compound & symmetry & method & interband ε2 (0.5 eV) & interband ε2 (0.75 eV) & interband ε2 (1 eV) & interband ε2 (1.25 eV) & interband ε2 (1.5 eV) & interband ε2 (2 eV) \\
\hline
HfCo5B2 & Immm & r2SCAN & 94 & 67 & 51 & 34 & 27 & 23 \\